1. monoclinic AlSc₄YN₆ (space group Cm), neutral Y-on-Sc antisite (site 2 of 4), periodic cell with 24 atoms: r2SCAN0 calculated largest energy gap near the Fermi level 2.190 eV, calculated energy separation between the highest filled and lowest empty states 2.190 eV
2. orthorhombic Pt₆MnMg₅ (space group Immm), (001) face, 18.7 Å thick film: HSE06 electronic DOS in a window of about ±0.2 eV centered on the Fermi energy 0.234 states/eV per atom, degree of spin polarisation around EF 9.25 %, highest spin magnetic moment among all atomic sites 4.409 μB
3. monoclinic Fe₂CoSe₄ (space group C2/m), (010) face, 8.7 Å thick film: PBEsol net magnetic moment μ 0.43 μB/atom
4. Cd3HgSe4 (space group Pmn21), (010) surface, 14.9 Å film: vdW-DF2 (remark: doubtful: it includes the strain energy of another functional's geometry) specific surface energy 0.26 J/m²